[r²SCAN] CaZn5 (0001) surface [P6/mmm], terminated by 3 Zn, with CaZn2 beneath: electron work function = 4.68 eV